{"formula": "WGeSi", "sg": "Cmcm, No. 63", "case": "(010) biaxial strain, ε = +2%", "xc": "DFT-r2SCAN", "mean atomic volume [A^3/atom]": 14.7}
{"formula": "Zr₄NbO₁₀", "sg": "Immm, No. 71", "xc": "DFT-r2SCAN", "mean atomic volume [A^3/atom]": 10.8}
{"formula": "Li₂AgNbO₄", "sg": "P-6m2, No. 187", "case": "P = 8 GPa", "xc": "rSCAN", "DOS within ~0.2 eV of E_F [states/eV per atom]": 0.174}
{"formula": "Hg₃V₅O₁₄", "sg": "P31m, No. 157", "xc": "PBE+U", "length of lattice vector a [Å]": 8.809, "c-axis lattice parameter [Å]": 5.099}